Computed values

At the HSE level, a neutral vacancy on the Ti sublattice in Co4IrRu2Ti in #12 (32 atoms/cell) (remark: doubtful: the cells may be in different spin or electronic states, so their differences needn't come from the stated change) shows a total magnetization of the cell of 34.86 μB.
According to r²SCAN, the (110) surface of Rh4PdGa5 in P4/mmm (8.4 Å film) has an E_vac − E_F of 4.83 eV.
At the GGA-PBEsol level, C at the N position (next to 2 Fe) in Ca2FeN2 in #12 (1 out of 12) (remark: not the ground state) shows a ΔE_sub of 1.76 eV.
At the rigid-ion Morse (force field) level, Ba3Ca2O6Sr in #189 shows a bulk elastic modulus of 71 GPa.
At the OFR2 level, a neutral vacancy on the In sublattice (site 7 of 8) in AsIn8P3Sb4 in #6 (32-site supercell, all Δμ = 0 relative to the elemental phases) (remark: doubtful: it includes the strain energy of another functional's geometry) shows an energy of formation of 3.23 eV.
At the r2SCAN+rVV10 level, Au at the Pt position in BaCuPt in #187 (1 out of 8) shows an average DOS within approximately ±0.4 eV of the Fermi level of 0.386 states/eV per atom.
At the r2SCAN+D3(BJ) level, the (1 1 0) surface of Al4MgPd5 in #123 (6.4 Å thick layer) shows an E_vac − E_F of 4.66 eV.
According to GGA-PBEsol, CrAsTe in Pca21 has a volume per atom of 20.7 Å³ per atom.
According to GGA-PBEsol, B substituting for C (site 6 of 8) in Si3C4 in Imm2 (6.25% B) has an average DOS within approximately ±0.4 eV of the Fermi level of 0.053 states/eV per atom.
According to r2SCAN+rVV10, the (10-10) surface of IrNi in #166 (3.8 Å thick layer) has an average DOS within approximately ±0.2 eV of the Fermi level of 1.065 states/eV per atom, a spin polarization near the Fermi level of -34.59 % and a largest single-site spin moment (m_max) of 1.103 μB.
According to HSE, Al2InPo4Tl in #97 (remark: doubtful: the gap is so narrow that the bands may be inverted) has an electron effective mass of 0.29 m_0.
According to r2SCAN+SOC, the (100) surface of UBC in Cmcm (5.4 Å film) (remark: doubtful: it includes the strain energy of another functional's geometry) has a γ_surf of 2.90 J/m2.